Simulation summary

Q: What does hybrid DFT (HSE06) give for TlGe3TeI5 (P3m1)?
A: The computed least direct gap is 1.28 eV.

Q: What does DFT (r2SCAN) give for rhombohedral YInO3 (R-3, No. 148)?
A: The electron effective mass is 0.40 m_e.

Task: estimate the DFT (r2SCAN) result for tetragonal Zr2Tc (I4/mmm, No. 139).
Answer: volume 19.8 Å³/atom

Task: estimate the r2SCAN with independent particles and HSE06's gap, at 589 nm result for orthorhombic Rb2CdTiSe4 (Fddd, No. 70).
Answer: birefringence at 589 nm, if that lies below the direct gap 0.138 and refractive index at 589 nm, if that lies below the direct gap 2.26